Computed values

Al₃ReSi₂Zr₃ (space group P-62m) (+3% uniaxial strain along [0001]) was studied in r2SCAN, where its average lateral strain equals -0.879 %.